DFT results

Crystal	Case	Method	Remark	Shortest bond length Pt-Pt [Å]	Longest bond length Pt-Pt [Å]	Bond length Pt-C (to the adsorbate) [Å]
bare Pt(111)	surface Pt atom (bonded to 9 Pt, and to C of the adsorbate; 0.2 Å above the adsorbate-free surface's top heavy atom; one of 2 alike) beside the adsorbed product of the step Ru(dmbd)(CO)3 → Ru(dmbd)(CO)2* + CO* (dmbd = 2,3-dimethylbutadiene), coverage 0.94 per nm²	r²SCAN+rVV10	the program warned about the relaxation's electronic state; the product may have lower forms	2.77	2.93	2.01